First-principles data

DFT (PBEsol) run on spinel NiCo₂S₄ finished: D(E) averaged from about 0.4 eV below to about 0.4 eV above E_F = 0.520 states/eV per atom
LDA (VWN) run on bct Sn [I4/mmm], (100) surface, 7.9 Å film (remark: doubtful) finished: D(E) averaged from about 0.4 eV below to about 0.4 eV above E_F = 0.708 states/eV per atom
DFT-LDA run on 1T-NbS₂, P-for-S substitution, biaxial ε_∥ = +1% on (0001), doping level 1/18 finished: D(E) averaged from about 0.4 eV below to about 0.4 eV above E_F = 0.518 states/eV per atom
DFT-LDA run on HfNi₂Sb [P6₃/mmc] finished: D(E) averaged from about 0.4 eV below to about 0.4 eV above E_F = 0.600 states/eV per atom
DFT (PBE) run on tau-Co₂₃B₆ finished: D(E) averaged from about 0.4 eV below to about 0.4 eV above E_F = 1.088 states/eV per atom, spin polarization around the Fermi energy = -60.26 %, max. atomic spin moment m_s = 2.009 μB
DFT-LDA run on NbMoS2Se2 [P-6m2], neutral Mo vacancy, 24-atom cell finished: D(E) averaged from about 0.4 eV below to about 0.4 eV above E_F = 0.700 states/eV per atom
r2SCAN meta-GGA run on NbWS₃Te [P3m1] (remark: doubtful) finished: D(E) averaged from about 0.4 eV below to about 0.4 eV above E_F = 0.457 states/eV per atom
SCAN run on Pt₃SSe₅ [P3m1] finished: D(E) averaged from about 0.4 eV below to about 0.4 eV above E_F = 0.164 states/eV per atom
DFT (PBE) run on Ti₂VFe₃ [P3̄m1] (remark: doubtful) finished: D(E) averaged from about 0.4 eV below to about 0.4 eV above E_F = 0.771 states/eV per atom, spin polarization around the Fermi energy = 32.02 %
DFT (PBEsol) run on calcite-type VBO₃ finished: D(E) averaged from about 0.4 eV below to about 0.4 eV above E_F = 0.436 states/eV per atom, spin polarization around the Fermi energy = 100 %, max. atomic spin moment m_s = 1.902 μB
BLYP run on Li₂Mg [Cmcm], (100) face, 12.2 Å thick film finished: D(E) averaged from about 0.4 eV below to about 0.4 eV above E_F = 0.531 states/eV per atom
r2SCAN meta-GGA run on HfTiSi₄ [Amm2], neutral Ti-on-Hf antisite, supercell size: 30 atoms finished: D(E) averaged from about 0.4 eV below to about 0.4 eV above E_F = 0.254 states/eV per atom
DFT (PBE) run on CoCuGe2 [Pmn21] finished: D(E) averaged from about 0.4 eV below to about 0.4 eV above E_F = 0.474 states/eV per atom
vdW-DF-C09 run on SrAuSi3 [I4mm] finished: D(E) averaged from about 0.4 eV below to about 0.4 eV above E_F = 0.269 states/eV per atom
WC run on WP [P6̄m2], S-for-P substitution, 25% S doping finished: D(E) averaged from about 0.4 eV below to about 0.4 eV above E_F = 0.398 states/eV per atom
LAK run on TaWCN [Pmm2], Nb substituting for Ta, 12.5% Nb finished: D(E) averaged from about 0.4 eV below to about 0.4 eV above E_F = 0.080 states/eV per atom
rev-vdW-DF2 run on 1T-PtSe2 [P-3m1], P substituting for Se, 1 in 18 (remark: doubtful) finished: D(E) averaged from about 0.4 eV below to about 0.4 eV above E_F = 0.244 states/eV per atom
DFT (PBE) run on TiTaAlC [P3̄m1], Si-for-Al substitution, 1 out of 8 finished: D(E) averaged from about 0.4 eV below to about 0.4 eV above E_F = 0.327 states/eV per atom
DFT (PBEsol) run on MoSi2-type Ti2Zn [I4/mmm], Cu substituting for Zn, 1 in 9 finished: D(E) averaged from about 0.4 eV below to about 0.4 eV above E_F = 0.906 states/eV per atom
DFT (PBEsol) run on W₂Mo₃Si₃ [C2/c] finished: D(E) averaged from about 0.4 eV below to about 0.4 eV above E_F = 0.587 states/eV per atom
LAK run on HfTaAlC [P3̄m1], O-for-C substitution (next to 6 Ta), 1 out of 8 finished: D(E) averaged from about 0.4 eV below to about 0.4 eV above E_F = 0.324 states/eV per atom
r2SCAN meta-GGA run on GaAl₂As₃ [C2/m], neutral As-on-Al antisite, supercell size: 30 atoms finished: D(E) averaged from about 0.4 eV below to about 0.4 eV above E_F = 0.383 states/eV per atom
WC run on TaCuAl2 [Fmmm] (remark: doubtful) finished: D(E) averaged from about 0.4 eV below to about 0.4 eV above E_F = 0.960 states/eV per atom
DFT (PBE) run on Ti2AlN [P63/mmc], neutral Al-on-Ti antisite, 32-atom cell finished: D(E) averaged from about 0.4 eV below to about 0.4 eV above E_F = 0.432 states/eV per atom
DFT (PBEsol) run on TaMoCN [P3m1], Sb-for-Ta substitution (site 3 of 3), 11.1% Sb doping finished: D(E) averaged from about 0.4 eV below to about 0.4 eV above E_F = 0.339 states/eV per atom
PBE+D3(BJ) run on WVS₄ [C2/m] finished: D(E) averaged from about 0.4 eV below to about 0.4 eV above E_F = 0.445 states/eV per atom
r2SCAN meta-GGA run on TaTi₃Si₄ [Pmmm], neutral H at an interstitial site, supercell size: 32 atoms finished: D(E) averaged from about 0.4 eV below to about 0.4 eV above E_F = 0.506 states/eV per atom
r²SCAN+D3(BJ) run on Pt₄S₃Se₅ [P3m1], Cl-for-S substitution (site 1 of 3), 1 out of 9 finished: D(E) averaged from about 0.4 eV below to about 0.4 eV above E_F = 0.240 states/eV per atom
DFT (PBE) run on La₈Te [P6̄2m], neutral La vacancy (12-fold site), supercell size: 27 atoms finished: D(E) averaged from about 0.4 eV below to about 0.4 eV above E_F = 1.304 states/eV per atom
DFT (PBEsol) run on ScNi6C2S2 [Pm] finished: D(E) averaged from about 0.4 eV below to about 0.4 eV above E_F = 0.548 states/eV per atom
PBE+D3(BJ) run on PdTa₂S₄Se₂ [Cm] finished: D(E) averaged from about 0.4 eV below to about 0.4 eV above E_F = 0.179 states/eV per atom
SCAN run on WC-type TaAs finished: D(E) averaged from about 0.4 eV below to about 0.4 eV above E_F = 0.159 states/eV per atom